{"formula": "Na3CaYSe4", "sg": "P-43m", "xc": "GW (G₀W₀@PBEsol)", "calculated minimum direct energy gap [eV]": 4.100}